Compound & System & Method & Remark & Result \\
\hline
gaseous GeCl2(NHMe2) & name: dichloro(dimethylamine)germanium & binary-encounter-Bethe (BEB) theory on G0W0 levels//ωB97X-D3(BJ) & not checked against measurements & electron-impact total ionization cross section (TICS) at 10 eV 0.188 Å²; electron-impact total ionization cross section (TICS) at 12 eV 1.11 Å²; electron-impact total ionization cross section (TICS) at 15 eV 3.65 Å²; electron-impact total ionization cross section (TICS) at 20 eV 8.13 Å²; electron-impact total ionization cross section (TICS) at 30 eV 14.3 Å²; electron-impact total ionization cross section (TICS) at 50 eV 18.9 Å² \\
gas-phase ligand exchange WO2Cl2 + CH3C(O)OH → WO2(CH3C(O)O)Cl + HCl & - & PBE0-D3(BJ)//ωB97X-D3(BJ) & the same calculation in ωB97M-V missed its lab check on transition metals' reaction enthalpies & H(products) − H(reactants) at 298 K 5.0 kJ mol⁻¹ \\